With DFT (r2SCAN), we obtain for Mo3O8V (Pmm2) (remark: doubtful) a net magnetization of 0.21 μ_B/atom.

Calculations on Co2Ni3Ru (P3m1) with DFT (r2SCAN) (remark: doubtful: two programs disagree under PBEsol) yield a net magnetization of 1.09 μ_B/atom.

With LDA (VWN), we obtain for FeHf2N (P6_3/mmc) a net magnetization of 0.19 μ_B/atom.

With WC, we obtain for F6KRe (Fm-3m) (uniaxially strained by +2% along [110]) a net magnetization of 0.25 μ_B/atom.